Ni3Pt electrode on a-SiO2 by r2SCAN meta-GGA (remark: a learned potential made the glass) => Φm,eff 4.515 eV, vacuum work function of the electrode cleaved from the insulator 4.736 eV, work of separation with slabs frozen at the interface geometry 0.681 J m⁻²
GaSb0.6875P0.3125/InSb0.125P0.875 heterojunction grown on InP(001) by HSE06 with spin–orbit coupling => valence-band edge of GaSb0.6875P0.3125 above that of InSb0.125P0.875 0.523 eV, calculated band gap Eg of InSb0.125P0.875 0.925 eV